Compound	Symmetry	Case	Functional	Remark	Result	experiment
ordered Ga0.8Al0.2As0.6Sb0.4	No. 160	-	PBEsol	without LO-TO splitting	highest phonon wavenumber at q = 0 (without LO–TO splitting) 356 cm⁻¹	-
ScPdP	No. 216	-	r²SCAN	-	E_f -1.15 eV per atom	-
KAgF2	No. 194	under biaxial strain of +3% in the (11-20) plane, other dimensions fixed	HSE06	-	calculated lowest direct band-gap energy E_dir 4.041 eV	-
NbTe2	No. 160	-	HSEsol	-	calculated energy gap 0.00 eV	NbTe2 (C2/m): band gap = 0 eV (a metal, no gap)
Zr2Ni4ZnAl	P-3m1	-	HSE06	-	cell volume per atom 14.4 Å³ per atom	-
YAsS2	No. 8	-	r²SCAN	doubtful	average electronic part of the relative permittivity 6.253; long-wavelength index of refraction (isotropic average) 2.501	-
BaZn2AlSn	No. 107	-	SevenNet-0 (machine-learned potential)	doubtful: it relaxed to a cell whose proportions differ from the given one's by over 8%	elastic stiffness constant C44 9.30 GPa; Hill-averaged Poisson ratio 0.377; longitudinal wave velocity of the polycrystalline aggregate 3.058 km s⁻¹; isotropic aggregate VS 1.360 km s⁻¹; elastic Debye temperature θD 156.8 K	-
KAgZn3SO3	No. 8	-	HSE06	-	largest normal-mode wavenumber at the simulation cell's Brillouin-zone center 636.6 cm⁻¹	-